Simulation summary

r2SCAN+rVV10 gives indium(101)/La-terminated X1 oxyorthosilicate-structured lanthanum oxyorthosilicate (010) a vertical distance across the interface of 2.47 Å.
r2SCAN+rVV10 gives chromium(110)/rock salt-structured potassium chloride (001) a vertical distance across the interface of 2.43 Å.
r2SCAN+rVV10 gives calcium(111)/zircon-structured yttrium orthovanadate (100) a vertical distance across the interface of 1.01 Å.
r2SCAN+rVV10 predicts that iridium(001)/thortveitite-structured scandium disilicate (110) has a vertical distance across the interface of 1.99 Å.
r2SCAN+rVV10 predicts that cobalt(0001)/lithium niobate-structured lithium tantalate (10−10) has a vertical distance across the interface of 1.53 Å.
r2SCAN+rVV10 predicts that Ti(0001) on Ta2C(0001) (anti-CdI2 structure) has a vertical distance across the interface of 2.44 Å.
r2SCAN+rVV10 gives CuPd(110)/pseudobrookite-structured tantalum(V) nitride (110) a vertical distance across the interface of 1.82 Å.
r2SCAN+rVV10 predicts that titanium nitride (001)/rock salt-structured zirconium carbide (110) has a vertical distance across the interface of 2.06 Å.
r2SCAN+rVV10 gives titanium aluminide (101)/TiO2-terminated cubic perovskite-structured strontium titanate (001) a vertical distance across the interface of 1.40 Å.
r2SCAN+rVV10 gives copper(111)/X1 oxyorthosilicate-structured lanthanum oxyorthosilicate (100) a vertical distance across the interface of 2.21 Å.
r2SCAN+rVV10 gives silver(111)/zabuyelite-structured lithium carbonate (001) a vertical distance across the interface of 2.78 Å.
r2SCAN+rVV10 predicts that chromium(110)/monazite-structured lanthanum phosphate (001) has a vertical distance across the interface of 1.58 Å.
r2SCAN+rVV10 gives thallium(0001)/Hf-terminated orthorhombic perovskite-structured strontium hafnate (010) a vertical distance across the interface of 2.64 Å.
r2SCAN+rVV10 gives ruthenium(0001)/Hf-terminated orthorhombic perovskite-structured strontium hafnate (101) a vertical distance across the interface of 2.13 Å.
r2SCAN+rVV10 gives magnesium(0001)/rock salt-structured sodium chloride (110) a vertical distance across the interface of 2.96 Å.
r2SCAN+rVV10 gives Ni(111) on TiO2(110) (brookite structure) a vertical distance across the interface of 1.74 Å.
r2SCAN+rVV10 predicts that silver(111)/germanium dioxide (101) (rutile type) has a vertical distance across the interface of 2.18 Å.
r2SCAN+rVV10 gives Pd(001) on NaTaO3(120) (orthorhombic perovskite structure) a vertical distance across the interface of 1.50 Å.
r2SCAN+rVV10 predicts that nickel monoaluminide (110)/antifluorite-structured lithium oxide (110) has a vertical distance across the interface of 2.14 Å.
r2SCAN+rVV10 predicts that platinum(111)/C40-structured tantalum disilicide (11−21) has a vertical distance across the interface of 1.72 Å.
r2SCAN+rVV10 gives vanadium(110)/alumina(100) (β-gallia type) a vertical distance across the interface of 2.27 Å.
r2SCAN+rVV10 gives molybdenum(110)/scheelite-structured strontium molybdate (001) a vertical distance across the interface of 1.72 Å.
r2SCAN+rVV10 predicts that scandium trialuminide (111)/rock salt-structured magnesium oxide (110) has a vertical distance across the interface of 2.12 Å.
r2SCAN+rVV10 gives Ni(001) on Zr-ended SrZrO3(010) (orthorhombic perovskite structure) a vertical distance across the interface of 1.80 Å.
r2SCAN+rVV10 predicts that vanadium(110)/titanium disilicide (111) (C49 type) has a vertical distance across the interface of 1.64 Å.
r2SCAN+rVV10 gives Rh(111) on LiTaO3(11−20) (lithium niobate structure) a vertical distance across the interface of 1.74 Å.
r2SCAN+rVV10 gives iridium(001)/spinel-structured magnesium gallate (001) a vertical distance across the interface of 2.15 Å.
r2SCAN+rVV10 gives nickel(111)/Co2Si-structured dinickel silicide (210) a vertical distance across the interface of 1.77 Å.
r2SCAN+rVV10 predicts that aluminum(111)/MnP-structured platinum silicide (011) has a vertical distance across the interface of 1.91 Å.
r2SCAN+rVV10 predicts that titanium nitride (001)/K2NiF4-structured strontium orthotitanate (001) has a vertical distance across the interface of 2.19 Å.
r2SCAN+rVV10 predicts that Au(111) on BaSO4(001) (baryte structure) has a vertical distance across the interface of 2.50 Å.
r2SCAN+rVV10 gives ruthenium(0001)/sinoite-structured disilicon dinitride oxide (110) a vertical distance across the interface of 1.95 Å.